First-principles data

4H-silicon carbide, As in an interstitial position (As_i), 4H polytype, +5 charge state, defect concentration 1×10²⁰ cm⁻³, free-carrier scattering neglected, directionally averaged / PBEsol (partly with r²SCAN force constants) + T-matrix and Boltzmann transport (remark: the same calculation in r2SCAN missed its lab check on dopants that give free carriers; the defect's scattering is probably a little low; from a small supercell, whose images affect the defect strongly) / thermal conductivity (lattice part, 200 K): 261 W m-1 K-1 / thermal conductivity (lattice part, 400 K): 115 W m-1 K-1 / thermal conductivity (lattice part, 600 K): 80.0 W m-1 K-1
zinc blende GeSi, substitutional Ir on the Si site (IrSi), ordered approximant, net defect charge +1 e, 1×10²⁶ defects/m³, e-ph scattering omitted / r²SCAN + T-matrix and Boltzmann transport (remark: this method missed its lab check on dopants that give free carriers; the real, disordered material conducts heat much less well) / thermal conductivity (lattice part, 200 K): 51.4 W m-1 K-1 / thermal conductivity (lattice part, 400 K): 32.3 W m-1 K-1 / thermal conductivity (lattice part, 600 K): 24.9 W m-1 K-1